Computed values

When the palladium oxide Pd2O3 in P2/m, no. 10 is calculated with r2SCAN, the crystal density is 7.72 g/cm^3, the E_coh is 3.86 eV atom⁻¹ and the density of states at the Fermi level is 0.084 per eV per atom.

When Zn3MnVN4 in P2 is calculated with r2SCAN, the crystal density is 5.77 g/cm^3, the decomposition energy (negative if stable) is 67 meV/atom, the E_coh is 3.96 eV atom⁻¹ and the density of states at the Fermi level is 0.12 per eV per atom.

We ran r2SCAN on the indium titanium sulfide InTi2S4 in Fd-3m, no. 227 and found that its crystal density is 3.90 g/cm^3, its decomposition energy (negative if stable) is 71 meV/atom, its E_coh is 4.67 eV atom⁻¹ and its density of states at the Fermi level is 0.09 per eV per atom.

When the indium niobium oxide InNbO3 in Pm-3m, no. 221 is calculated with r2SCAN, the crystal density is 6.44 g/cm^3, the decomposition energy (negative if stable) is 208 meV/atom, the E_coh is 5.62 eV atom⁻¹ and the density of states at the Fermi level is 0.29 per eV per atom.

We ran r²SCAN+U on the calcium manganese vanadium oxide CaMn3V4O12 in C2/m, no. 12 and found that its crystal density is 4.91 g/cm^3, its decomposition energy (negative if stable) is 25 meV/atom and its density of states at the Fermi level is 0.05 per eV per atom.

We ran r2SCAN on trigonal V6C5 and found that its crystal density is 5.69 g/cm^3, its decomposition energy (negative if stable) is -25 meV/atom, its E_coh is 6.67 eV atom⁻¹ and its density of states at the Fermi level is 0.51 per eV per atom.

We ran r²SCAN+rVV10 on the cobalt gallium tantalum sulfide Co2GaTaS6 in R-3m, no. 166 and found that its crystal density is 5.57 g/cm^3, its decomposition energy (negative if stable) is 45 meV/atom, its E_coh is 4.76 eV atom⁻¹ and its density of states at the Fermi level is 0.27 per eV per atom.

Experiment gives Ag3AuTe2 (I4132) a density of 9.214 g/cm³ (petzite, cubic, 298 K, X-ray density). When the silver gold telluride Ag3AuTe2 in I4_132, no. 214 is calculated with r2SCAN, the crystal density is 9.00 g/cm^3, the decomposition energy (negative if stable) is 0 meV/atom and the E_coh is 2.86 eV atom⁻¹.

We ran r2SCAN on the calcium ruthenium indium germanide CaRuInGe2 in Pnma, no. 62 and found that its crystal density is 6.44 g/cm^3, its decomposition energy (negative if stable) is 74 meV/atom, its E_coh is 4.13 eV atom⁻¹ and its density of states at the Fermi level is 0.43 per eV per atom.

We ran r²SCAN+rVV10 on TiMoSe2S2 in P3m1, no. 156 and found that its crystal density is 5.02 g/cm^3, its decomposition energy (negative if stable) is 23 meV/atom, its E_coh is 4.87 eV atom⁻¹ and its density of states at the Fermi level is 0.15 per eV per atom.

When Cu4OI2 in Cm, no. 8 is calculated with r²SCAN+rVV10, the crystal density is 6.01 g/cm^3, the decomposition energy (negative if stable) is 53 meV/atom and the E_coh is 3.47 eV atom⁻¹.

We ran PBEsol on CrRu intermetallic in Pmma, no. 51 and found that its crystal density is 10.25 g/cm^3, its decomposition energy (negative if stable) is 110 meV/atom and its density of states at the Fermi level is 1.52 per eV per atom.

When the cobalt ruthenium oxide CoRu2O4 in Fd-3m, no. 227 is calculated with r²SCAN+U, the crystal density is 6.99 g/cm^3, the decomposition energy (negative if stable) is 100 meV/atom and the density of states at the Fermi level is 0.34 per eV per atom.

We ran r2SCAN on the aluminum iridium oxide AlIrO3 in R3m, no. 160 and found that its crystal density is 8.85 g/cm^3, its decomposition energy (negative if stable) is 156 meV/atom and its E_coh is 5.77 eV atom⁻¹.

When the rhodium indium antimonide RhInSb2 in Immm, no. 71 is calculated with r²SCAN+rVV10, the crystal density is 7.49 g/cm^3, the decomposition energy (negative if stable) is 117 meV/atom, the E_coh is 3.82 eV atom⁻¹ and the density of states at the Fermi level is 0.17 per eV per atom.

We ran r²SCAN+U on the molybdenum oxide Mo2O3 in Pbca, no. 61 and found that its crystal density is 6.73 g/cm^3 and its decomposition energy (negative if stable) is 11 meV/atom.